Simulation summary

crystal, system, method, O-Ge-O angle [degrees]
gaseous GeF2(OH)2⁺, "doublet, cation of: difluorodihydroxygermane", ωB97X-D3(BJ), 93
gaseous GeMe2(OMe)2⁺, "doublet, cation of: dimethoxydimethylgermane", ωB97X-D3(BJ), 100